Simulation summary

## (111)-oriented cubic Mn$_{8}$N surface in Fm$\bar{3}$m, cubic, 4.1 Å thin film
PBEsol results
remark: doubtful
net spin moment: 0.35 μB/atom

## (110)-oriented tetragonal MnPt$_{2}$Al surface in P4/mmm, tetragonal, 4.0 Å thin film
HSE06 results
remark: not the ground state
net spin moment: 1.18 μB/atom

## NbIr in P4/mmm, Lu substituting for Nb, 1 in 16
HSE06 results
remark: doubtful
energy of substitution: 0.31 eV

## orthorhombic MnCo$_{2}$NiPt$_{4}$ in Fmm2, orthorhombic
r2SCAN results
calculated density: 15.34 g/cm3
average distance from each atom to its closest neighbor: 2.631 angstrom
lattice parameter a: 5.434 angstrom
lattice parameter b: 8.733 angstrom
lattice parameter c: 9.232 angstrom
average distance between Ni and its 12 nearest neighbours: 2.676 angstrom